We ran PBEsol on VMn2Ga in Fm-3m (remark: doubtful) and found that its calculated band gap is 0.00 eV. We ran r2SCAN+rVV10 on the Zr2Pt2GaBi (110) surface in I-42d (4.5 Å film) and found that its calculated band gap is 0.00 eV. We ran PBEsol on the Ni4ZnAl (100) surface in C2/m (15.3 Å film) and found that its calculated band gap is 0.00 eV. We ran HSE06 on the Zr2CrZn (110) surface in P4/mmm (9.2 Å film) and found that its calculated band gap is 0.00 eV.